Computed values

PdSn (space group Pnma), (001) surface, sites: 1 by RPA, on RPBE's structures → carbon adsorption energy in the random phase approximation 4.04 eV